First-principles data

With r2SCAN meta-GGA, we obtain for SrMgZn2F8 (Cmmm) a distance from zinc to the furthest atom in its first coordination sphere of 2.134 Å.

With r2SCAN meta-GGA, we obtain for ordered In0.5Al0.5BN2 (Pm, No. 6) a volumetric mass density of 5.030 g cm⁻³, a nearest-neighbor distance averaged over all atoms of 1.694 Å, a cell length a of 4.744 Å, a b-axis lattice constant of 2.894 Å, a lattice parameter c of 5.276 Å and a conventional unit cell angle β of 90.33 deg.

With PET-MAD-S 1.6 (machine-learned potential), we obtain for ordered CdS0.5Se0.25Te0.25 (R3m, No. 160) a min. optical phonon freq. at Γ (imag. as negative) of 29.08 cm-1.

Calculations on MgNi2Zr (Fm-3m, No. 225) (under +1.5% shear between [001] and [110]) with r2SCAN meta-GGA yield a nearest-neighbor distance averaged over all atoms of 2.668 Å, a minimum first-shell distance around Ni of 2.667 Å and a distance from nickel to the furthest atom in its first coordination sphere of 2.709 Å.